DFT results

Within PBE, the (0001) surface of CsSn2 [P-3m1] is found to have a surface formation energy of 0.25 J/m².
Within r²SCAN, the (101) surface of PdPtCu [P2/m] is found to have a surface formation energy of 1.65 J/m².
Within PBE, the (001) surface of CsRu2As2 [I4/mmm] (another cut) is found to have a surface formation energy of 0.49 J/m².
Within r²SCAN, a (001)-oriented Ca3Ge4Mg4 surface [Immm] is found to have a surface formation energy of 0.77 J/m².
a (110)-oriented chalcopyrite beryllium silicon nitride surface [I-42d] was studied in r²SCAN, where its surface formation energy equals 2.72 J/m².
The (100) surface of Ba2IrTaO6 [Fm-3m] was studied in r²SCAN, where its surface formation energy equals 1.39 J/m².
a (112)-oriented AcPdSi3 surface [I4mm] was studied in r²SCAN, where its surface formation energy equals 1.08 J/m².
Within r2SCAN+rVV10, a (311)-oriented P2Th surface [Fm-3m] (another cut) (remark: perhaps lowered by a distortion) is found to have a surface formation energy of 0.21 J/m².